{"compound": "FeSc2Mg (110)", "space_group": "P4/mmm, no. 123", "system": "d_slab = 11.0 Å", "method": "r2SCAN+rVV10", "work function [eV]": 3.8}
{"compound": "CuPdLa2O6", "system": "film, in (11-20) orientation,, around 8 angstroms thick, outermost oxygen swapped out for selenium", "method": "DFT-HSE06", "remark": "doubtful: a missing or small moment may come from starting with too little spin, or none", "work function [eV]": 6.6}
{"compound": "AlZr6As2", "system": "film, in (10-10) orientation,, thickness t ≈ 13 Å (ordered-cell indices), Hf substitution at the outermost Zr sites", "method": "HISS", "work function [eV]": 3.5}
{"compound": "HfZr3N4", "space_group": "P4/mmm", "system": "(110) surface, 11.4 Å film", "method": "mBEEF", "work function [eV]": 2.2}
{"compound": "AlZr2Si2 (100)", "space_group": "Immm, no. 71", "system": "d_slab = 3.9 Å", "method": "BEEF-vdW", "work function [eV]": 4.6}
{"compound": "InSr2As2 (100)", "space_group": "Cmc21, no. 36", "system": "d_slab = 6.5 Å", "method": "DFT-r2SCAN", "work function [eV]": 3.2}
{"compound": "Cu2RhMg3", "system": "film, in (110) orientation,, around 9 angstroms thick, outermost magnesium swapped out for zinc", "method": "WC", "work function [eV]": 4.3}
{"compound": "Ru2LaB2 (010)", "space_group": "Fddd, no. 70", "system": "d_slab = 9.1 Å", "method": "HSE03", "work function [eV]": 3.9}
{"compound": "InAu2Mg4 (10-11)", "space_group": "R-3m, no. 166", "system": "d_slab = 11.9 Å", "method": "DFT-PBEsol", "work function [eV]": 3.8}
{"compound": "Mn2B (010)", "space_group": "Fddd, no. 70", "system": "d_slab = 7.1 Å", "method": "DFT-r2SCAN", "remark": "doubtful: the cells may be in different spin or electronic states, so their differences needn't come from the stated change", "work function [eV]": 4.4}
{"compound": "AlFeRuTa (110)", "space_group": "F-43m, no. 216", "system": "d_slab = 17.0 Å", "method": "DFT (LDA)", "work function [eV]": 4.8}
{"compound": "rock-salt YS (001)", "system": "d_slab = 8.2 Å", "method": "DFT-HSE06", "remark": "doubtful", "work function [eV]": 2.1}